We ran DFT-r2SCAN on FePd<sub>3</sub> (I4/mmm, No. 139) (remark: without LO-TO splitting) and found that its highest optical phonon frequency at Γ is 218 cm^-1.
We ran DFT-PBEsol on Mo<sub>5</sub>TaTi<sub>2</sub> (I4/mmm, No. 139) (remark: without LO-TO splitting) and found that its highest optical phonon frequency at Γ is 283 cm^-1.
When iron disilicide (Fm-3m, No. 225) (+1.2% biaxial strain in the (001) plane) is calculated with DFT-r2SCAN (remark: without LO-TO splitting), the highest optical phonon frequency at Γ is 326 cm^-1.
When NSiTiW (Pmm2, No. 25) is calculated with DFT-PBEsol (remark: without LO-TO splitting), the highest optical phonon frequency at Γ is 595 cm^-1.